Calculated properties

compound & case & functional & remark & result \\
\hline
CH$_{3}$CHC* on Si/Ti-terminated Ti$_{5}$Si$_{3}$(0001) & - & rev-vdW-DF2 & this method missed its lab check; the program warned about an electronic state & energy of formation from CH$_{4}$(g) and H$_{2}$(g) 1.66 eV \\
adsorbate cyclo[C(CH$_{2}$CH$_{2}$)CHCHCHCH] on a RuAl(110) slab with Al and Ru both in the terminating layer & - & RPBE//rev-vdW-DF2 & the same calculation in rev-vdW-DF2 missed its lab check & energy of formation from CH$_{4}$(g) and H$_{2}$(g) 8.20 eV \\
NH$_{2}$* on CH$_{2}$CHCH$_{2}$-precovered Ru(0001), 2.9 CH$_{2}$CHCH$_{2}$ nm⁻² & surface cell area 1.02 nm² & r2SCAN+rVV10//rev-vdW-DF2 & the same calculation in rev-vdW-DF2 missed its lab check on clean surfaces & energy of formation from NH$_{3}$(g) and H$_{2}$(g) -0.69 eV; ΔE$_{ads}$ relative to the clean surface (positive = weaker adsorption) 0.12 eV \\
H interstitial near the SiO$_{2}$/Si(001) interface (model 2) & interface 1, 1.4 Å into the Si, coordinated by 2 Si in charge state +1 and 1 Si in charge state -1, Fermi level at the valence-band maximum of Si, relative to the H$_{2}$ molecule & r2SCAN & one site in one model; not checked against measurements & E$_{f}$ (q = +1) 0.34 eV \\
interstitial O near the interface of amorphous HfO2 on amorphous Al2O3 & 1.8 Å into the amorphous HfO2 from interface 1, bonded to 2 Al + 1 O at charge +2, bonded to 4 Al at charge -2, Fermi level at the VBM of amorphous HfO2, against O2 molecules & HISS & one site in one model; the defect moves or rebonds away from this site; not checked against measurements & E$_{f}$ (q = 0) 0.70 eV \\
V_O near the a-Al$_{2}$O$_{3}$/bixbyite-In$_{2}$O$_{3}$(001) interface & 0.0 Å into the amorphous Al2O3 from interface 2, at a site bonded to 2 Al + 2 In, Fermi level at the VBM of bixbyite In2O3, against O2 molecules & r2SCAN & one site in one model; the defect moves or rebonds away from this site; not converged with the cell's size; not checked against measurements & E$_{f}$ (q = 0) 4.82 eV \\
CH$_{2}$CC adsorbed on the (10$\bar{1}$1) facet of Ni$_{2}$Al$_{3}$ with Al as the terminating layer & - & r2SCAN+rVV10//rev-vdW-DF2 & the same calculation in rev-vdW-DF2 missed its lab check & energy of formation from CH$_{4}$(g) and H$_{2}$(g) 3.78 eV \\
SiI adsorbed on Si-terminated NiSi2(111) precovered with 15.6 Si per nm² & 1.15 nm² cell & RPBE//rev-vdW-DF2 & the same calculation in rev-vdW-DF2 missed its lab check on clean surfaces; the surface itself rearranges & energy of formation from SiH$_{4}$(g), HI(g) and H$_{2}$(g) -0.17 eV; ΔE$_{ads}$ relative to the clean surface (positive = weaker adsorption) 0.39 eV \\
an Al vacancy near the interface of pseudomorphic Al0.25Ga0.75N on GaN(0001) & 3.5 Å into the Al0.25Ga0.75N from interface 2, the N face, (000-1), of GaN against Al0.25Ga0.75N, at a site bonded to 4 N, Fermi level at the VBM of GaN, against fcc Al & r2SCAN & one site in one model; a broken-symmetry spin state; not checked against measurements & E$_{f}$ (q = +1) 9.37 eV \\
Ir(acac) adsorbed on Ir(100) & acac: acetylacetonate & RPBE//rev-vdW-DF2 & the same calculation in rev-vdW-DF2 missed its lab check & energy of formation from Ir(s), CH$_{4}$(g), H$_{2}$O(g) and H$_{2}$(g) 6.78 eV \\
CH$_{2}$CH(CH$_{2}$)N adsorbed on the (100) facet of NiAl with Al as the terminating layer & - & RPBE//rev-vdW-DF2 & the same calculation in rev-vdW-DF2 missed its lab check & energy of formation from CH$_{4}$(g), NH$_{3}$(g) and H$_{2}$(g) 2.35 eV \\
interstitial H near the orthorhombic Hf$_{0.5}$Zr$_{0.5}$O$_{2}$(100)/amorphous Al$_{2}$O$_{3}$ interface & 2.1 Å into the amorphous Al2O3 from interface 2, bonded to 1 O at charge +1, bonded to 1 Al at charge -1, Fermi level at the VBM of orthorhombic Hf0.5Zr0.5O2, against H2 molecules & r2SCAN & one site in one model; not checked against measurements & E$_{f}$ (q = +1) -2.49 eV; E$_{f}$ (q = 0) 2.28 eV; E$_{f}$ (q = -1) 3.74 eV \\